Simulation summary

When a V_O center in alpha-tin(II) oxide (P4/nmm, tetragonal) (total magnetic moment 0 μB for q = +2 and 1 μB for q = +1) is calculated with HSE06 + one-dimensional multiphonon theory (remark: one charge is never the lowest (negative U); the carrier changes its orbital on the way; from an extrapolated curve; near or past the s-wave limit, so it only shows fast capture; such values missed their lab check badly, and real capture can be far faster), the electron-capture cross section of the +2 charge state at 300 K, direct multiphonon process is 1.5e-13 cm², the electron-capture cross section of the +2 charge state at 150 K, direct multiphonon process is 1.2e-13 cm², the electron-capture cross section of the +2 charge state at 450 K, direct multiphonon process is 1.4e-13 cm², the direct multiphonon rate coefficient for electron capture at T = 300 K into the defect with initial charge q = +2 is 3.1e-06 cm³/s and the apparent activation energy for thermally activated electron capture, from σn(T) near 300 K, capture at charge +2 is 0.00 eV.